| Compound | Space group | System | Functional | Result | observed |
|---|---|---|---|---|---|
| Bi2In4Se9 | P21/m | - | r²SCAN+rVV10 | density 6.47 g/cm³; energy above competing phases 1 meV/atom; cohesive energy 3.26 eV/atom | - |
| GeC₆As₂H₁₈Cl₄(101) | P2₁/c | - | r²SCAN+rVV10 | surface energy 0.14 J/m2 | - |
| MgW₂O₆ | Pmn2₁ | - | r²SCAN+U | shear modulus 82 GPa; Young's modulus 206 GPa | - |
| TaPt₃ | P6₃/mmc | - | r²SCAN | net magnetic moment 0.00 μB/atom | - |
| NaPt₃B(0001) | P6/mmm | - | r²SCAN | surface energy 1.35 J/m2 | - |
| Hf₂NbMn₈Al | P3m1 | - | r²SCAN | shear modulus 80 GPa; Young's modulus 184 GPa | - |
| Ba₃MgTl(010) | Pmc2₁ | - | r²SCAN+rVV10 | work function 2.46 eV | - |
| CdBeSe₂ | Pna2₁ | - | G0W0 with spin-orbit coupling | calculated band gap 3.19 eV | - |
| monoclinic Lu₂O₃ | - | - | r²SCAN | bulk modulus 171 GPa | Lu2O3 (Mn2O3 type, Ia-3): bulk modulus = 139.74 GPa (polycrystal, 293 K, adiabatic, 96% dense, resonance) |
| Mg₄Zn₁₂TeS₁₅ | R3m | - | r²SCAN | formation energy -1.10 eV/atom | - |
| chalcopyrite CuGaTe₂ | - | - | HSE06 | calculated least direct gap 1.38 eV; calculated band gap with spin-orbit coupling 1.13 eV | band gap = 1.18 eV (chalcopyrite) |
| MgZn3O4 | Pmn21 | - | r²SCAN | volume 11.8 Å³/atom | - |
| Zn₃TeS₂ | Cc | rhodium replacing zinc (RhZn) | the study of a defect (r²SCAN, against HSE06's band edges) | defect's formation energy in mid-gap, under the growth that favours it 1.94 eV | - |
| Sr₄Al₆O₁₂S | I-43m | - | HSE06 | calculated band gap 4.46 eV | - |
| half-Heusler LiZnAs | - | - | r²SCAN | shear modulus 47 GPa; Young's modulus 112 GPa | - |
| Sc₆In₂N | Fm-3m | - | GGA-PBEsol | shear modulus 55 GPa; Young's modulus 135 GPa | - |